We ran PBEsol on Zn₂RhSc (I4/mmm, tetragonal) (remark: without LO-TO splitting) and found that its highest optical phonon frequency at Γ is 284 cm-1. We ran vdW-DF2 on ordered In₀.₂₅Ga₀.₇₅P₀.₅As₀.₅ (P3m1, trigonal) (at 2 GPa) (remark: without LO-TO splitting) and found that its highest optical phonon frequency at Γ is 336 cm-1. We ran PBEsol on AgRuW₂ (Cmmm, orthorhombic) (remark: without LO-TO splitting) and found that its highest optical phonon frequency at Γ is 242 cm-1. We ran r2SCAN on Bi4O7 (P-1) (+2% biaxial strain in the (001) plane, other dimensions held) (remark: without LO-TO splitting) and found that its highest optical phonon frequency at Γ is 638 cm-1. When MgScInS4 (Imma) is calculated with r2SCAN (remark: without LO-TO splitting), the highest optical phonon frequency at Γ is 378 cm-1. When Mg3ZnTe4 (R-3m) is calculated with r2SCAN (remark: without LO-TO splitting), the highest optical phonon frequency at Γ is 281 cm-1. When ZnAgLi₂ (P4/mmm, tetragonal) (at 6 GPa) is calculated with PBEsol (remark: without LO-TO splitting), the highest optical phonon frequency at Γ is 462 cm-1. When AlBP₂ (P3m1, trigonal) is calculated with PET-OMat-S (machine-learned potential) (remark: without LO-TO splitting), the highest optical phonon frequency at Γ is 717 cm-1. We ran MACE-MPA-0 (machine-learned potential) on GaAl3P2Bi2 (R3m) (-1.5% biaxial strain in the (0001) plane) (remark: without LO-TO splitting) and found that its highest optical phonon frequency at Γ is 415 cm-1. We ran PBEsol on Al₂Ga₂B₃P₇ (I4̄m2, tetragonal) (remark: without LO-TO splitting) and found that its highest optical phonon frequency at Γ is 667 cm-1. When Ti4Ru3In (P4/mmm) is calculated with PET-OMat-S (machine-learned potential) (remark: without LO-TO splitting), the highest optical phonon frequency at Γ is 299 cm-1. We ran r2SCAN on SnNb₂ (Cmmm, orthorhombic) (remark: without LO-TO splitting) and found that its highest optical phonon frequency at Γ is 248 cm-1. When Pt4Pd3Si (I4/mmm) is calculated with HSE06 (remark: without LO-TO splitting), the highest optical phonon frequency at Γ is 256 cm-1. When Cu2ZnHfSe4 (I-4) is calculated with PET-OMAD-S (machine-learned potential) (remark: without LO-TO splitting), the highest optical phonon frequency at Γ is 235 cm-1. We ran PBEsol on RuHf₄ (I4/m, tetragonal) (at 6 GPa) (remark: without LO-TO splitting) and found that its highest optical phonon frequency at Γ is 177 cm-1. We ran MACE-MPA-0 (machine-learned potential) on ScMoN3 (Ama2) (+4.5% biaxial strain in the (100) plane, other dimensions held) (remark: without LO-TO splitting) and found that its highest optical phonon frequency at Γ is 789 cm-1. When Sn₂Ru₃Nb₂ (R3m, rhombohedral) is calculated with r2SCAN (remark: without LO-TO splitting), the highest optical phonon frequency at Γ is 236 cm-1. We ran HSE06 on B₄PAs₂Sb (R3m, rhombohedral) (+0.5% biaxial strain in the (11-20) plane) (remark: without LO-TO splitting) and found that its highest optical phonon frequency at Γ is 791 cm-1. When L12 Ni₃Pt (Pm3̄m, cubic) (+1.5% biaxial strain in the (001) plane) is calculated with PET-OMat-S (machine-learned potential) (remark: without LO-TO splitting), the highest optical phonon frequency at Γ is 251 cm-1. When ordered In₀.₂₅Ga₀.₇₅Se₀.₈₇₅S₀.₁₂₅ (P3m1, trigonal) (+1% biaxial strain in the (0001) plane, other dimensions held) is calculated with HSE06+D3(BJ) (remark: without LO-TO splitting), the highest optical phonon frequency at Γ is 322 cm-1. We ran optB86b-vdW on LiPd2Sn (Fm-3m) (remark: without LO-TO splitting) and found that its highest optical phonon frequency at Γ is 350 cm-1. We ran LDA on ordered BiSe₀.₅S₀.₅ (R3m, rhombohedral) (remark: without LO-TO splitting) and found that its highest optical phonon frequency at Γ is 164 cm-1. When HgB₂C₈N₈ (P3̄m1, trigonal) (-3% biaxial strain in the (0001) plane) is calculated with r2SCAN+D3(BJ) (remark: without LO-TO splitting), the highest optical phonon frequency at Γ is 2348 cm-1. When BaSrCuAs2 (Cmc21) is calculated with PBEsol (remark: without LO-TO splitting), the highest optical phonon frequency at Γ is 201 cm-1.